Computed values

Calculations on Hf2Pd on GaAs(001) with r²SCAN with HSE06 band edges (remark: this method failed its lab check) yield an electron barrier height of 0.49 eV and a hole barrier height of 0.73 eV.
With r²SCAN+rVV10 with HSE06 band edges, we obtain for a vertical GaSe/MgAl2S4 heterostructure of monolayers (remark: this method failed a lab check: barrier for holes) a valence band lineup (MgAl2S4 measured from GaSe) of 0.386 eV.
Calculations on RhGa on GaN(000-1) with r²SCAN with HSE06 band edges (remark: this method failed its lab check) yield an electron barrier height of 2.02 eV and a hole barrier height of 1.14 eV.
With r²SCAN+rVV10 with HSE06 band edges, we obtain for P-4m2 AlInP2(112) [zincblende (110)] with a P6/mmm ZrB2(10-11) overlayer (remark: this method failed a lab check: a barrier's change between two metals on one substrate) an electron barrier height of 0.86 eV and a hole barrier height of 1.33 eV.
Calculations on the Cu2Sb–GaAs(001) interface with DFT (r2SCAN) yield a γ_int of 0.73 J m⁻².
Calculations on B in place of Si at the interface of NiSi2(001) on Si(001) (1.69×10¹⁴ per cm²) with DFT (r2SCAN) (remark: a nearly equal site gives another shift; an idealized interface; this method failed its lab check) yield an n-type SBH of 0.55 eV and a φB,p of 0.23 eV.
With r²SCAN with hybrid band edges, we obtain for amorphous B0.9Sc0.1O1.29N0.14 on 4H-SiC (remark: a learned potential made the glass; this method failed a lab check: barrier for electrons) a conduction band discontinuity (B0.9Sc0.1O1.29N0.14 relative to 4H-SiC) of 3.354 eV.
With r²SCAN+rVV10, we obtain for I-42m V3S(101) on P42/mnm TiO2(101) (remark: this method failed a lab check: work of separation) a W_sep of 2.61 J m⁻².